DFT results

Within r2SCAN, BePtSi in I-42d, no. 122 is found to have a heat of formation of -0.52 eV/atom.